{"compound": "unpassivated germanium (100) in the p(2×2) tilted-dimer structure", "system": "Cl atom (bonded to Ta; Cl-Ta 2.26 Å) of intact adsorbed TaCl5, adsorbed at a surface density of 0.78 × 10¹⁴ per cm²", "method": "r2SCAN ΔSCF on r2SCAN+rVV10 geometries", "remark": "not checked against measurements", "initial-state effect on the chlorine 2p3/2 binding-energy shift with respect to Cl bound to Ta in gas-phase TaCl5, an average over 5 such atoms [eV]": 0.07}